An O atom (neighbours Zn at 2.03 Å (which has 4 O), In at 2.07 Å (5 O), In at 2.12 Å (5 O), In at 2.42 Å (4 O); 4.47 Å from the defect) at an O vacancy holding one H (charge 0; as H on metal; the missing O was bonded to 1 In, 1 Ga and 1 Zn; nearest metals Ga at 1.7 Å, Zn at 2.2 Å, In at 2.6 Å, Zn at 3.1 Å and Zn at 3.5 Å) in amorphous InGaZnO4 with a low mass density of 5.53 g cm⁻³ was studied in DFT (r2SCAN) (remark: not checked against measurements; a learned potential made the glass; this form is never the stable one in HSE06), where its oxygen-17 isotropic hyperfine coupling (HFC) equals -94.0 MHz, its smallest-magnitude principal component of the oxygen-17 hyperfine interaction equals -82.0 MHz, its intermediate-magnitude principal value of the ¹⁷O hyperfine tensor equals -83.0 MHz and its largest-magnitude principal value of the ¹⁷O hyperfine tensor equals -116 MHz.